Task: estimate the DFT (r2SCAN) result for CuAl2VN4 (copper aluminum vanadium nitride) [I-4].
Answer: magnetization M 0.00 Bohr magnetons per atom

Task: estimate the r2SCAN+rVV10 result for HgBeTe2 (mercury beryllium telluride) [P42/m].
Answer: magnetization M 0.00 Bohr magnetons per atom

Task: estimate the r2SCANh result for rhombohedral BiAlO3 [R3c].
Answer: magnetization M 0.00 Bohr magnetons per atom

Q: What does DFT (r2SCAN) give for CeCuSb (cerium copper antimonide) [P63/mmc]?
A: The magnetization M is 0.34 Bohr magnetons per atom.

Q: What does DFT (r2SCAN) give for MgHf5N6 (magnesium hafnium nitride) [C2/m]?
A: The magnetization M is 0.00 Bohr magnetons per atom.

Task: estimate the DFT (r2SCAN) result for Ac2AsSe [Fd-3m].
Answer: magnetization M 0.00 Bohr magnetons per atom

Q: What does DFT (r2SCAN) give for rhombohedral potassium niobate [R3m]?
A: The magnetization M is 0.00 Bohr magnetons per atom.

Q: What does r2SCAN+rVV10 give for RbPb2BiSe4 (rubidium lead bismuth selenide) [R3m]?
A: The magnetization M is 0.00 Bohr magnetons per atom.

Task: estimate the DFT (r2SCAN) result for TiTa3Re4 intermetallic [R-3m].
Answer: magnetization M 0.00 Bohr magnetons per atom

Q: What does DFT (r2SCAN) give for Zn4Ta2O9 (zinc tantalum oxide) [C2/c]?
A: The magnetization M is 0.00 Bohr magnetons per atom.

Q: What does DFT (PBEsol) give for VCoB3 (vanadium cobalt boride) [Cmcm]?
A: The magnetization M is 0.00 Bohr magnetons per atom.

Task: estimate the DFT (r2SCAN) result for gallium telluride [P-3m1].
Answer: magnetization M 0.00 Bohr magnetons per atom

Task: estimate the r2SCAN+rVV10 result for Na6Ba2SrTe6 [R-3].
Answer: magnetization M 0.00 Bohr magnetons per atom

Q: What does DFT (PBEsol) give for NiIrIn3 intermetallic [P21/m]?
A: The magnetization M is 0.00 Bohr magnetons per atom.

Task: estimate the SCAN result for Cr2C6SbTe2 [P-6m2].
Answer: magnetization M 0.00 Bohr magnetons per atom

Task: estimate the DFT (r2SCAN) result for strontium tellurate [Pbcn].
Answer: magnetization M 0.00 Bohr magnetons per atom